- clean TiN (100) facet, 1,2-ethanedithiol adsorbed, 1.16 nm² supercell: optB88-vdW//r2SCAN+rVV10 (remark: not checked against measurements; its electronic state is in doubt) E_ads of the molecule (negative = bound) -1.21 eV
- amorphous Al2O3 with 7.2 OH per nm², tricarbonyl(cycloheptatriene)molybdenum adsorbed on a full inhibitor layer of ethanol (bound by EtOH + OH* → C2H5O* + H2O; 5.4 per nm²), 1.11 nm² cell: ωB97M-V//r2SCAN+rVV10 (remark: not checked against measurements; one patch of a glass that a learned potential made; the slab has a lower form) E_ads of the molecule (negative = bound) -0.77 eV
- W(110) (clean surface), trichloro(cyclopentadienyl)hafnium adsorbed on a full inhibitor layer of aniline (bound by aniline → C6H6N* + ½ H2; 2.0 per nm²), less one molecule per cell,, 1.48 nm² supercell: optB88-vdW//r2SCAN+rVV10 (remark: not checked against measurements) E_ads of the molecule (negative = bound) -2.29 eV
- amorphous TiO2 with 4.1 OH per nm², bis(ethylcyclopentadienyl)ruthenium adsorbed on a full inhibitor layer of trimethoxy(propyl)silane (bound by Si(nPr)(OMe)3 + H* → SiC5H13O2* + CH4O; 2.0 per nm²), less one molecule per cell,, 1.46 nm² cell: optB88-vdW//r2SCAN+rVV10 (remark: not checked against measurements; one patch of a glass that a learned potential made) E_ads of the molecule (negative = bound) -1.20 eV
- a-SiO2 (4.1 OH/nm²), trichloro(cyclopentadienyl)hafnium adsorbed on a full inhibitor layer of bis(dimethylamino)dimethylsilane (bound by SiMe2(NMe2)2 + H* → SiC4H12N* + C2H7N; 2.1 per nm²), less one molecule per cell,, 1.45 nm² supercell: optB88-vdW//r2SCAN+rVV10 (remark: not checked against measurements; one patch of a glass that a learned potential made; the reference layer relaxed to a lower form; the slab has a lower form) E_ads of the molecule (negative = bound) -0.94 eV
- β-Si3N4(0001) with 6.0 OH and 6.0 NH per nm², carrying the product of O-H* + MoOF4 → O-MoOF3* + HF, H2 adsorbed, 1.50 nm² supercell: r2SCAN+rVV10 (remark: not checked against measurements; the precursor's own reaction is doubtful; the slab has a lower form) E_ads of the molecule (negative = bound) -0.10 eV
- a-HfO2 (6.7 OH/nm²), tetrakis(dimethylamido)hafnium adsorbed on a full inhibitor layer of hexanethiol (bound by HexSH + OH* → C6H13S* + H2O; 4.2 per nm²), less one molecule per cell,, 1.19 nm² supercell: ωB97M-V//r2SCAN+rVV10 (remark: not checked against measurements; one patch of a glass that a learned potential made; the reference layer relaxed to a lower form) E_ads of the molecule (negative = bound) -0.91 eV
- bare Ru(0001), tetrakis(dimethylamido)titanium adsorbed on a full inhibitor layer of (dimethylamino)trimethylsilane (bound by SiMe3(NMe2) → SiC5H14N* + ½ H2; 1.9 per nm²), 1.57 nm² cell: optB88-vdW//r2SCAN+rVV10 (remark: not checked against measurements) E_ads of the molecule (negative = bound) -0.84 eV
- hydroxylated m-ZrO2(-111), bridging OH coverage 4.5 nm⁻², (ethylcyclopentadienyl)(pyrrolyl)ruthenium adsorbed, 1.33 nm² supercell: r2SCAN+rVV10 (remark: not checked against measurements) E_ads of the molecule (negative = bound) -1.67 eV
- a-Ta2O5 (4.7 OH/nm²), tetrakis(dimethylamido)hafnium adsorbed on a full inhibitor layer of butanethiol (bound by BuSH + OH* → C4H9S* + H2O; 3.1 per nm²), 1.27 nm² supercell: ωB97M-V//r2SCAN+rVV10 (remark: not checked against measurements; one patch of a glass that a learned potential made; the slab has a lower form) E_ads of the molecule (negative = bound) -1.86 eV
- Cu(111) (clean surface), bis(cyclopentadienyl)ruthenium adsorbed on a full inhibitor layer of aniline (bound by aniline → C6H6N* + ½ H2; 5.4 per nm²), less one molecule per cell,, 1.48 nm² supercell: optB88-vdW//r2SCAN+rVV10 (remark: not checked against measurements) E_ads of the molecule (negative = bound) -0.74 eV
- Mo(110) (clean surface), Mo(CO)6 adsorbed on a full inhibitor layer of isopropanol (bound by iPrOH → C3H7O* + ½ H2; 3.9 per nm²), 1.54 nm² supercell: optB88-vdW//r2SCAN+rVV10 (remark: not checked against measurements) E_ads of the molecule (negative = bound) -0.51 eV
- native oxide of molybdenum, modeled as amorphous MoO3 with 4.1 OH per nm², (cyclopentadienyl)trimethoxohafnium adsorbed, 1.46 nm² supercell: optB88-vdW//r2SCAN+rVV10 (remark: not checked against measurements; includes a rearrangement of the surface; one patch of a glass that a learned potential made) E_ads of the molecule (negative = bound) -2.14 eV
- clean NiAl (110) facet, H2 adsorbed, 0.92 nm² supercell: optB88-vdW//r2SCAN+rVV10 (remark: not checked against measurements) E_ads of the molecule (negative = bound) 0.17 eV
- W native oxide, modeled as a-WO3 with 4.1 OH/nm², butanethiol adsorbed, 1.46 nm² supercell: optB88-vdW//r2SCAN+rVV10 (remark: not checked against measurements; one patch of a glass that a learned potential made) E_ads of the molecule (negative = bound) -1.02 eV
- clean C54-TiSi2(001) surface, MoCl5 adsorbed on a full inhibitor layer of butylphosphonic acid (bound by BuPO3H2 → PC4H10O3* + H*; 3.8 per nm²), less one molecule per cell,, 1.57 nm² supercell: optB88-vdW//r2SCAN+rVV10 (remark: not checked against measurements; includes a rearrangement of the surface; the adsorbed precursor is ionized, so this holds only at about one per cell; the slab has a lower form) E_ads of the molecule (negative = bound) -2.17 eV
- H-terminated Si(100)-(2×1), one H per surface dimer atom, GeH4 adsorbed, 1.18 nm² supercell: ωB97M-V//r2SCAN+rVV10 (remark: not checked against measurements) E_ads of the molecule (negative = bound) -0.26 eV